Simulation summary

Formula; Space group; System; Functional; Remark; Average DOS within approximately ±0.2 eV of the Fermi level [states/eV per atom]
RuCuAl3; #107; (110) surface, 8.8 Å film; DFT (LDA); doubtful; 0.390